Calculated properties

Mg_In–Zn_In in c-indium oxide (charge -1, spin 1/2, on the In site with 6 O at a mean 2.18 Å and the In site with 6 O at a mean 2.19 Å, about C1 symmetry, nucleus: In with 6 O at 2.13 to 2.25 Å, 4.8 Å from the atom with the most spin) was studied in DD-PBE0 on HSE06 geometries (remark: this charge is never the stable one; the isotropic part lacks core polarization), where its Fermi contact hyperfine parameter a of ¹¹⁵In equals -22.1 MHz and its axial hyperfine parameter b for indium-115 (with A∥ = a + 2b) equals 1.29 MHz.